Simulation summary

We ran optB88-vdW//rev-vdW-DF2 on the reaction Sc(Me-amd)Cp2* → Sc(Me-amd)(Cp)* + (Cp)* on Sc/Si-terminated ScSi(010) (axes c < a < b) (Me-amd: N,N'-dimethylacetamidinate) (remark: the same calculation in rev-vdW-DF2 missed its lab check) and found that its transition-state energy relative to the gas-phase reactant is -2.73 eV.
When the reaction CH3OH* → CH2OH* + H* on Rh(211) precovered with 1.7 (Cp) per nm² (1.78 nm² cell) is calculated with rev-vdW-DF2 (remark: this method missed its lab check on clean surfaces' barriers; the search may have missed a lower arrangement of the layer; any barrier to entering the layer is left out), the transition-state energy relative to the gas-phase reactant is -0.20 eV.
When N2H4* → NH2NH* + H* on EtCp-precovered Mo(110) (2.3 EtCp/nm²) (1.75 nm² surface supercell) is calculated with rev-vdW-DF2 (remark: this method missed its lab check on clean surfaces' barriers; any barrier to entering the layer is left out), the transition-state energy relative to the gas-phase reactant is -0.51 eV.
We ran rev-vdW-DF2 on bond cleavage in WOF4* forming WOF3* + F* on Si-terminated tetragonal WSi2(112) after preadsorption of 14.5 F atoms nm⁻² (1.24 nm² surface supercell) (remark: this method missed its lab check on clean surfaces' barriers; the layer has a lower arrangement that the search missed; the surface itself rearranges; the layer rearranges into a higher form than its reference, and a lower one may exist; may include a further rebuilding of the surface) and found that its transition-state energy relative to the gas-phase reactant is 1.46 eV.
When the reaction Ir(EtCp)(cod)* → Ir(cyclo[C(CHCH3)CHCHCHCH])(cod)* + H* on Ir(111) precovered with 3.7 CO per nm² (1.61 nm² cell, cod: 1,5-cyclooctadiene) is calculated with optB88-vdW//rev-vdW-DF2 (remark: the same calculation in rev-vdW-DF2 missed its lab check on clean surfaces' barriers; any barrier to entering the layer is left out), the transition-state energy relative to the gas-phase reactant is -0.89 eV.
We ran rev-vdW-DF2 on the reaction Pt(CH3)2(CO)2* → Pt(CH3)(CO)2* + CH3* on Si-terminated PtSi(011) (axes b < a < c) precovered with 15.8 Si per nm² (1.58 nm² surface supercell) (remark: this method missed its lab check on clean surfaces' barriers; the barrier may be too high, as the path starts above the reactants' lowest state; the surface itself rearranges; the search may have missed a lower arrangement of the layer) and found that its transition-state energy relative to the gas-phase reactant is -0.45 eV and its ΔΔE_TS (covered − clean, each vs. gas phase) is 0.61 eV.
We ran optB88-vdW//rev-vdW-DF2 on the reaction HCl* → Cl* + H* on Ru/Si-terminated CsCl-type RuSi(110) precovered with 8.2 Cl per nm² (0.97 nm² surface supercell) (remark: the same calculation in rev-vdW-DF2 missed its lab check on clean surfaces' barriers; the layer has a lower arrangement that the search missed; the surface itself rearranges; the layer rearranges into a higher form than its reference, and a lower one may exist; the search may have missed a lower arrangement of the layer) and found that its transition-state energy relative to the gas-phase reactant is 0.28 eV.
We ran r2SCAN+rVV10//rev-vdW-DF2 on the reaction ScCp3* → ScCp2* + (Cp)* on Al/Sc-terminated Al3Sc(111) precovered with 3.4 C2H5 per nm² (2.03 nm² surface supercell) (remark: the same calculation in rev-vdW-DF2 missed its lab check on clean surfaces' barriers; the layer rearranges into a higher form than its reference, and a lower one may exist; any barrier to entering the layer is left out; only an estimate, as no saddle converged) and found that its transition-state energy relative to the gas-phase reactant is -0.76 eV.
When the reaction AlH3(N(CH3)3)* → AlH3* + N(CH3)3* on Al-terminated Al3Ti(110) precovered with 17.9 Ti per nm² (1.4 nm² surface supercell) is calculated with RPBE//rev-vdW-DF2 (remark: the surface itself rearranges; the program warned about an electronic state; further bonds break past the saddle), the transition-state energy relative to the gas-phase reactant is -2.72 eV and the ΔΔE_TS (covered − clean, each vs. gas phase) is -2.55 eV.
We ran r2SCAN+rVV10//rev-vdW-DF2 on the reaction Ru(CH2CHCHCH2)(PhEt)* → Ru(PhEt)* + CH2CHCHCH2* on Ru(0001) precovered with 7.5 O per nm² (1.59 nm² cell, PhEt: ethylbenzene) (remark: the same calculation in rev-vdW-DF2 missed its lab check on clean surfaces' barriers; the barrier may be far too high, as the path may not begin at the reactant's lowest pose; DFT didn't follow the whole path; the saddle is mainly another motion than the bond's breaking) and found that its transition-state energy relative to the gas-phase reactant is -0.38 eV and its ΔΔE_TS (covered − clean, each vs. gas phase) is 3.07 eV.
We ran RPBE//rev-vdW-DF2 on the reaction CoCp(CO)2* → Co(CO)2* + (Cp)* on Si-terminated CoSi2(111) precovered with 16.1 Si per nm² (1.49 nm² surface supercell) (remark: DFT didn't follow the whole path) and found that its transition-state energy relative to the gas-phase reactant is 0.83 eV.
We ran rev-vdW-DF2 on the reaction Ni(CO)4* → Ni(CO)3* + CO* on Ni-terminated δ-Ni2Si(100) (axes b < a < c) precovered with 22.9 Ni per nm² (1.05 nm² surface supercell) (remark: this method missed its lab check on clean surfaces' barriers) and found that its transition-state energy relative to the gas-phase reactant is -2.95 eV.
When the reaction SiCl4* → SiCl3* + Cl* on Si-terminated TaSi2(10-12) precovered with 15.7 F per nm² (1.53 nm² cell) is calculated with RPBE//rev-vdW-DF2 (remark: the layer has a lower arrangement that the search missed; the barrier may be far too high, as the path may not begin at the reactant's lowest pose; the surface itself rearranges; counts from the reactant's rearranged layer; the top may be too high, as its layer is in a higher form than the reactant's; the search may have missed a lower arrangement of the layer; may include a further rebuilding of the surface), the transition-state energy relative to the gas-phase reactant is 3.19 eV.
When the surface reaction SiI3N(CH3)2* → SiI2N(CH3)2* + I* over ZrSi2(021), Si-terminated, axes c < a < b is calculated with RPBE//rev-vdW-DF2, the transition-state energy relative to the gas-phase reactant is 0.55 eV.
We ran optB88-vdW//rev-vdW-DF2 on the reaction Ti(N(CH3)2)3(Cp)* → Ti(N(CH3)2)3* + (Cp)* on Si/Ti-terminated C54-TiSi2(131) (axes a < b < c) (remark: the same calculation in rev-vdW-DF2 missed its lab check) and found that its transition-state energy relative to the gas-phase reactant is -1.99 eV.
When SiH3Cl* → SiH3* + Cl* on Ni/Si-terminated NiSi(111) with 2.6 preadsorbed PF3 per nm² (1.16 nm² surface supercell) is calculated with rev-vdW-DF2 (remark: this method missed its lab check on clean surfaces' barriers; any barrier to entering the layer is left out), the transition-state energy relative to the gas-phase reactant is 0.23 eV.
When the reaction IrCl(CO)3* → IrCl(CO)2* + CO* on Si-terminated IrSi(011) (axes b < a < c) precovered with 19.1 Ir per nm² (1.57 nm² surface supercell) is calculated with r2SCAN+rVV10//rev-vdW-DF2 (remark: the same calculation in rev-vdW-DF2 missed its lab check on clean surfaces' barriers; the top lies below the separated reactants or products), the transition-state energy relative to the gas-phase reactant is -3.90 eV.
When SiH3Cl* → SiH2Cl* + H* over Si-terminated NbSi2(10-12) in the presence of 7.8 CH3 per nm² (1.53 nm² surface supercell) is calculated with rev-vdW-DF2 (remark: this method missed its lab check on clean surfaces' barriers; the surface itself rearranges; the layer rearranges into a higher form than its reference, and a lower one may exist; may include a further rebuilding of the surface; any barrier to entering the layer is left out), the transition-state energy relative to the gas-phase reactant is -0.28 eV.
When SiH3Cl(ads) → SiH2Cl(ads) + H(ads) on Si-terminated tetragonal MoSi2(112), CO-precovered at 9.7 nm⁻² (1.24 nm² surface supercell) is calculated with r2SCAN+rVV10//rev-vdW-DF2 (remark: the same calculation in rev-vdW-DF2 missed its lab check on clean surfaces' barriers; the layer has a lower arrangement that the search missed; the surface itself rearranges; counts from the reactant's rearranged layer; the top may be too high, as its layer is in a higher form than the reactant's; may include a further rebuilding of the surface; the top lies below the separated reactants or products), the transition-state energy relative to the gas-phase reactant is 0.85 eV and the ΔΔE_TS (covered − clean, each vs. gas phase) is 0.84 eV.
We ran RPBE//rev-vdW-DF2 on the reaction Cu(dmap)2* → Cu(CH3N(CH3)CH2CH(CH2)O)(dmap)* + H* on Al-terminated θ-CuAl2(001) precovered with 21.9 Cu per nm² (1.83 nm² cell, dmap: 1-dimethylamino-2-propoxide) (remark: the layer has a lower arrangement that the search missed; the surface itself rearranges; the layer is metastable) and found that its transition-state energy relative to the gas-phase reactant is 0.14 eV.
When the reaction Ti(N(CH3)2)2Cl2* → Ti(N(CH3)2)2Cl* + Cl* on Al-terminated γ-TiAl(110) precovered with 6.6 H per nm² (1.37 nm² surface supercell) is calculated with optB88-vdW//rev-vdW-DF2 (remark: the same calculation in rev-vdW-DF2 missed its lab check on clean surfaces' barriers; counts from the reactant's rearranged layer), the transition-state energy relative to the gas-phase reactant is -2.18 eV and the ΔΔE_TS (covered − clean, each vs. gas phase) is -0.34 eV.